Computed values

Q: What does DFT-HSE06 give for Y on Zr's site next to a vacancy of O in monoclinic ZrO2 (P21/c) (charge 0, spin 1/2, on the O site with 3 Zr at a mean 2.09 Å, about C1 symmetry, nucleus: Zr with 7 O at 2.06 to 2.27 Å, 3.4 Å from the atom with the most spin) (remark: hardly checked against measurements for such a metal; much of the isotropic part may be the PAW potential's error; the isotropic part is numerically unsure by about 3 MHz; the orbital term is left out, and may be large; the isotropic part lacks core polarization)?
A: The isotropic component of the ⁹¹Zr hyperfine tensor is -8.32 MHz.

Task: estimate the DD-PBE0 on HSE06 geometries result for a lanthanum substitutional on hafnium paired with an yttrium substitutional on hafnium (LaHf–YHf) in ordered Hf0.5Zr0.5O2 (Pc) (polar orthorhombic phase, Hf and Zr in alternate (001) planes, charge -1, spin 1/2, about C1 symmetry, nucleus: Zr with 7 O at 2.03 to 2.28 Å, 2.07 Å from the atom with the most spin) (remark: this charge is never the stable one; the isotropic part is numerically unsure by about 3 MHz; the isotropic part lacks core polarization).
Answer: isotropic component of the ⁹¹Zr hyperfine tensor 14.0 MHz